First-principles data

Within LDA, a (100) surface slab of YPO4 (thickness of about 10 Å, with substitution of the outermost O by Se) is found to have a valence band maximum below the vacuum level of 4.6 eV.
Within PBE, substitutional oxygen on the nitrogen site (O_N) (next to 4 Sc and 2 Y) in YSc4N5 (space group I4/m, #87) (20% O substitution) is found to have a theoretical largest energy gap near the Fermi level of 0.453 eV and a theoretical energy of the lowest unoccupied state relative to the highest occupied state of 0.000 eV.
Within vdW-DF-cx, a (010) film of NbMn (about 11 Å thick ({110} on the underlying cubic axes), with Fe for the outermost Mn) is found to have an electron work function of 4.0 eV.
A neutral Ga vacancy in GaBSb2 (space group R3m) (28-atom cell) was studied in r2SCAN, where its DOS within ~0.4 eV of EF equals 0.172 states/eV per atom.
A neutral C-on-N antisite (site 2 of 3) in Zr6CN5 (space group P2/m) (24-atom cell, from the pure elements) was studied in PET-OMat-S (machine-learned potential), where its E_form equals 1.6 eV.
The (110) surface of β-Mg2P2O7 (space group C2/m) (5.0 Å film) was studied in PBE (remark: doubtful: it includes the strain energy of another functional's geometry), where its E_surf equals 0.5 J/m².
Within HSE06, a (110) slab of YScN2 (space group P4/mmm, #123) (thickness t = 4.7 Å) is found to have a valence band maximum below the vacuum level of 3.4 eV.
Within PBEsol, Sr2Fe4P3Br3 (space group Amm2, #38) is found to have a DOS within ~0.4 eV of EF of 0.651 states/eV per atom, a spin polarization near the Fermi level of -24.31 % and a max. atomic spin moment ms of 2.289 μB.
Substitutional carbon on the nitrogen site (C_N) in ReNCl4 (space group I4, #79) (substitution level 1/4) was studied in r²SCAN+rVV10, where its total magnetization of the cell equals 1 μB and its max. atomic spin moment ms equals 0.223 μB.
Within HSE06@PBE, a (11-20) slab of ordered Ga0.5Al0.5N (space group R3m, #160) (thickness t = 6.3 Å) is found to have a CBM depth below vacuum of 3.4 eV.
Hf3TiC4 (space group C2/m) was studied in r2SCAN, where its DOS within ~0.4 eV of EF equals 0.130 states/eV per atom.
Within r2SCAN, a (110) slab of rocksalt ZnO (thickness t = 12.1 Å) is found to have an E_surf of 1.8 J/m².
A (110) slab of Sr2HfSiO6 (space group Fm-3m, #225) (thickness t = 8.2 Å) was studied in r2SCAN, where its mean nearest-neighbour (NN) spacing equals 1.953 Å, its slab thickness between the outermost nuclei equals 7.952 Å and its shortest nearest-neighbor distance equals 1.629 Å.
A neutral Si interstitial in PtPdSi2 (space group Pmn21) (32-atom cell) was studied in PBE, where its maximum change in position of a host atom equals 1.884 Å.
Within PBEsol+D3, a sheet of Bi2Te3 (space group R-3m) (2 layers) is found to have a CBM depth below vacuum of 4.5 eV. Experiment gives Bi2Te3 (R-3m) an electron affinity of 5.2 eV.
Within LDA, a (001) slab of Hf2N2O (space group C2/c, #15) (thickness t = 7.2 Å) (remark: doubtful: it includes the strain energy of another functional's geometry) is found to have an E_surf of 1.4 J/m².
An isolated sheet of ordered W0.5Mo0.5O3 (space group Pmc21, #26) (1 monolayer) was studied in HSE06@PBE, where its theoretical energy band gap equals 2.8 eV.
A (11-20) slab of ordered In0.6Al0.4P0.6As0.4 (space group R3m, #160) (thickness t = 8.3 Å) was studied in MACE-MPA-0 (machine-learned potential), where its E_surf equals 0.5 J/m².
Al6P3Sb2As (space group Pm, #6) was studied in PBE, where its enthalpy of mixing ΔH_mix from the Pm end members Al2PAs and Al2PSb equals 14.68 meV/atom.
A (010) slab of VGeSn (space group Fdd2, #43) (thickness t = 4.5 Å) was studied in PBEsol, where its DOS within ~0.2 eV of EF equals 0.787 states/eV per atom and its max. atomic spin moment ms equals 0.000 μB.
CoNiGeSi (space group P21, #4) was studied in LDA (remark: doubtful: it includes the strain energy of another functional's geometry), where its E_form equals -0.4 eV per atom.
The (11-20) surface of WAlN2 (space group P3m1) (7.4 Å film) was studied in r2SCAN, where its electron work function equals 3.6 eV.
A (11-20) slab of Cs2PtCl3I3 (space group R3m, #160) (thickness t = 8.0 Å) was studied in PBEsol (remark: doubtful: it includes the strain energy of another functional's geometry), where its E_surf equals 0.1 J/m².
CaCdC2O6 (space group P21/c, #14) was studied in MACE-MPA-0 (machine-learned potential), where its polycrystalline shear modulus in the Voigt-Reuss-Hill approximation equals 27.62 GPa, its E_Hill equals 73.86 GPa, its maximum zone-centre phonon frequency ω_max of the modelled cell equals 1492 1/cm, its VRH Poisson's ratio equals 0.337, its longitudinal wave speed cL in a polycrystal equals 5.608 km/s and its polycrystalline transverse sound velocity equals 2.781 km/s.